First-principles data

compound & case & functional & remark & result \\
\hline
low-density a-InGaZnO4 (ρ = 4.75 g/cm³) & Ga atom (bonded to 4 O; 3.28 Å from the defect) at interstitial H (charge +1; as a hydroxyl; nearest metals Ga at 2.4 Å, In at 2.7 Å, Ga at 3.3 Å, Zn at 3.5 Å and Ga at 3.7 Å) & HSE06 on r2SCAN geometries & such values missed their lab check; a learned potential made the glass & quadrupole coupling C_Q of ⁷¹Ga -9.2 MHz \\
α-cristobalite SiO2(101) with 4.9 single silanols per nm² & band of the symmetric C-H stretch of CH3 bonded to O (one mode per cell) at the reacting site after the step O-H* + Hf(MeCp)2Me(OMe) → O-Hf(MeCp)2(OMe)* + CH4, 1.6 nm² cell & PBEsol & such values missed their lab check in r2SCAN+rVV10; the product may have lower forms & harmonic wavenumber 2923 cm-1 \\